Q: What does DFT (r2SCAN) give for rhombohedral AgNi₈La₃ in R3m?
A: The Vzz(Ag) is -0.73 ×10²¹ V/m² and the Ag-site field-gradient asymmetry parameter is 0.00.